DFT results

1. Ge1 Sc2 Te4, Pb_Sc center in a sheet, 1 in 8: PBE (remark: doubtful: the moment doesn't fit the electron count, so bands are partly filled on this k-mesh) cell spin magnetic moment 0.554 Bohr magnetons, maximum local spin moment 0.083 Bohr magnetons
2. molybdenum sulfide selenide [P-3m1], N_S center (site 2 of 2), 1 in 12: r2SCAN+D3(BJ) (remark: doubtful) cell spin magnetic moment 0.331 Bohr magnetons, maximum local spin moment 0.072 Bohr magnetons